{"compound": "O1-NiO2", "space_group": "P-3m1", "method": "LDA", "shear modulus (Hill average) [GPa]": 57.65, "Young's modulus (Hill average) [GPa]": 145.9, "elastic constant C11 [GPa]": 396.6, "elastic constant C12 [GPa]": 115.8, "elastic constant C13 [GPa]": 41.27}
{"compound": "Cs2Rb2KCuSb2", "space_group": "R-3m", "method": "HSE06", "volume [Å³/atom]": 42}
{"compound": "B8 BeTe", "system": "at 20 GPa", "method": "HSE03", "density of states within about 0.2 eV of the Fermi level [states/eV per atom]": 0.117}
{"compound": "NaHSe", "space_group": "Ama2", "method": "rev-vdW-DF2", "volume [Å³/atom]": 23}